Calculated properties

amorphous In-Ga-Zn oxide (In:Ga:Zn = 3:1:1), In atom (neighbours O at 2.11, 2.12, 2.17, 2.18 and 2.22 Å; nearest metal Ga at 3.00 Å; 2.24 Å from the defect) at an O vacancy (charge +1; the missing O was bonded to 4 In; nearest metals In at 2.1 Å, In at 2.2 Å, In at 2.6 Å, In at 2.6 Å and In at 3.7 Å) / DFT (r2SCAN) (remark: a learned potential made the glass; the structure isn't a minimum in HSE06; it may ionize in a larger cell; this form is never the stable one in HSE06) / site-projected s spin magnetisation (PAW sphere): 0.027 electrons / atomic p spin population (PAW sphere): 0.018 electrons / d-orbital spin population in the atom's PAW sphere: 0.005 electrons
unsupported (011) nanosheet comprising 8 cationic layers of antipolar Pbca-HfO2, indexed with a = 10.0 Å, b = 5.2 Å, c = 5.0 Å, coverage of 3 H2O per 72 Å² on each surface / one-shot HSE06 on r²SCAN+rVV10 orbitals and geometries (remark: not checked against measurements) / total energy referenced to the bulk monoclinic (P21/c) crystal and isolated H2O molecules at T = 0 K: 195.3 meV per cation / E(parent bulk) − E(monoclinic P21/c bulk): 56.9 meV per cation
Al adatom on Li-terminated L12 Al3Li(100), most stable of the surface-atom displacements tried in the original surface cell / RPBE + transition-state theory with r²SCAN vibrations (remark: the same calculation in r2SCAN missed its lab check on pure metals' adatoms; its lowest form is Al on Li's site plus Li adatom; may not be converged with the cell's size; this form of the face wouldn't be stable in equilibrium) / log₁₀(D_d / cm² s⁻¹) at 300 °C: -3.0 / log10 of the surface diffusion coefficient for mass transport times layer thickness, δD_s in cm³/s, at 100 °C for the stoichiometric crystal: -14.6 / log10 of the surface diffusion coefficient for mass transport times layer thickness, δD_s in cm³/s, at 300 °C for the stoichiometric crystal: -12.3 / log10 of the surface diffusion coefficient for mass transport times layer thickness, δD_s in cm³/s, at 400 °C for the stoichiometric crystal: -11.7
the gas-phase dissociation CoCl2(OH) → CoCl(OH) + Cl / PBE0-D3(BJ)//ωB97X-D3(BJ) (remark: not checked against measurements) / bond dissociation energy at 0 K: 2.14 eV
clean (110) facet of Mo, reaction SiH2(NEt2)2 → SiH(NEt2)2* + H* (SiH2(NEt2)2 = bis(diethylamino)silane) at a full inhibitor layer of (dimethylamino)trimethylsilane (bound by SiMe3(NMe2) → SiC5H14N* + ½ H2; 2.0 per nm²), less one molecule per cell,, lateral cell area 1.54 nm², under 10 Pa of gas / transition-state theory on r²SCAN+rVV10 (remark: not checked against measurements; with estimated vibrations) / Arrhenius activation energy of the reaction from the adsorbed state at 250 °C: 0.14 eV / log10 of the prefactor of the reaction from the adsorbed state in s⁻¹ at 250 °C: 13.1 / log10 of the rate constant from the adsorbed state in s⁻¹ at 250 °C: 11.7 / log10 of the rate constant of the reverse reaction in s⁻¹ at 250 °C: 9.2 / decadic logarithm of the reaction probability per incident molecule at 250 °C: 0.0
H-terminated Si(100)-(2×1) (one H per dimer atom), band of the antisymmetric C-H stretch of CH3 bonded to N (the higher in wavenumber of 2 such; 3 modes per cell) at the reacting site after the step Si-H* + HfCp(NMe2)3 → Si-Hf(C5H5)(NMe2)2* + HNMe2, computational cell 1.2 nm² in area / DFT-PBEsol (remark: not checked against measurements; the product may have lower forms) / infrared intensity per cell for polarization perpendicular to the surface: 3.5 km/mol
copper at the Σ3 (112)[1-10] symmetric tilt grain boundary in fcc rhodium, minimum-energy interstitial configuration, one solute per 0.71 nm² / DFT (r2SCAN) (remark: this method missed its lab check) / segregation energy relative to a substitutional site in bulk Rh (negative = favorable segregation): 1.61 eV
gas-phase dissociative ionization e⁻ + NiF(acac) → Ni(acac)⁺ + F + 2 e⁻, acac: acetylacetonato / r²SCAN-D4//ωB97X-D3(BJ) (remark: not checked against measurements) / thermochemical onset at 0 K: 11.89 eV
amorphous In-Ga-Zn-O (In:Ga:Zn = 10:1:1), O atom (bonded to 2 In and 1 Ga; 3.16 Å from the defect) at an O vacancy holding one H (charge -1; as H on metal; the missing O was bonded to 3 In; nearest metals Ga at 1.6 Å, In at 2.1 Å, In at 2.1 Å, In at 2.2 Å and In at 3.9 Å) / LAK on r²SCAN geometries (remark: such values missed their lab check; a learned potential made the glass; it may ionize in a larger cell; metals trap two of the electrons, and in HSE06 such forms are almost never as stable as charge +1) / ¹⁷O quadrupolar coupling constant C_Q: 6.00 MHz
zinc-blende indium monophosphide, Ga_P, net magnetization 0 μB (q = +4), 1 μB (q = +3), metastable geometry for q = +3 / hybrid DFT (HSE06) (remark: it has rearranged away from the named sites; one charge is never the lowest (negative U); such barriers missed their lab check, and real ones can be far lower) / classical hole trapping barrier from configuration-coordinate potential energy curves, defect charge +3 before capture: 0.00 eV / Marcus barrier for hole capture in charge state +3: 0.01 eV
nickel monosilicide (NiSi) (Pnma), defect complex of Al_Si with off-centre O_Ni, MnP-type, 96-site supercell, pair separation 1.85 Å, lattice-site separation 2.31 Å, no common host neighbors, O coordinated by 2 Si / PBEsol on rescaled r²SCAN geometries (remark: not checked against measurements; may include binding to the vacancy beside O) / pair binding energy (positive when binding is favorable): 0.589 eV
zinc-blende gallium monoarsenide, P_i / r²SCAN with HSE06 band edges (remark: a lower state may be missing; spin-orbit coupling matters here, and is left out; a charge may not be stable) / trap level E_t − E_v (+/0): 0.86 eV / trap depth E_c − E_t (+/0): 0.50 eV / trap level E_t − E_v (0/−): 0.96 eV / trap depth E_c − E_t (0/−): 0.40 eV
the gas-phase dissociative ionization e⁻ + ScCl3(OH2) → ScCl3⁺ + H2O + 2 e⁻ / PBE0-D3(BJ)//ωB97X-D3(BJ) (remark: not checked against measurements) / thermochemical onset at 0 K: 11.93 eV
formation of the [Cu(C6H4O2)(OH)(H2O)]⁻ anion by H⁺ release from aqueous [Cu(C6H4O2)(H2O)2], ligand, in any protonation state: catecholate / ωB97M-V/C-PCM//B3LYP-D4 with no outer waters and a literature proton hydration energy (remark: the same calculation in ωB97M-V/SMD missed its lab check; a ligand is largely a radical, so the oxidation state is only formal) / pKa value at 25 °C: 6.7
chlorine interstitial (Cl_i) in a-In-Ga-Zn-O with In:Ga:Zn = 1:1:4, site where it sits as a chloride ion in charge state -1, Cl bonded to two Zn atoms at 2.38 and 2.83 Å, E_F at the CBM, relative to ½Cl2 / DFT (r2SCAN) (remark: a learned potential made the glass; not checked against measurements; one site in one model) / formation energy in charge state -1: -1.61 eV
aqueous Ge–H oxidation of germanium, modeled as a GeH(GeH3)2-H cluster, with H2O2 as the oxidant, microsolvated by 2 additional waters, 1 mol/L etchant, concerted oxidation / ωB97M-V/C-PCM//B3LYP-D4 (remark: this method missed its lab check; the change with temperature is unreliable; B3LYP-D4 and ωB97M-V disagree, so the saddle may be misplaced; probably too high, as this functional overestimates saddles with a long O-O bond; ωB97M-V's barriers for Ge and SiGe are far above those from measured etch rates) / log10 of the reaction rate per bond in 1/s from the Eyring equation at 80 °C with 1 M etchant: -13.3